Computed values

According to MS2, monoclinic ordered Cd₀.₂₅Hg₀.₅Zn₀.₂₅Te₀.₇₅S₀.₂₅ [Cm] (remark: doubtful: it includes the strain energy of another functional's geometry) has a mixing energy relative to CdHg₂ZnTe₄ and CdHg₂ZnS₄ in the Cm structure of 24.93 meV atom⁻¹.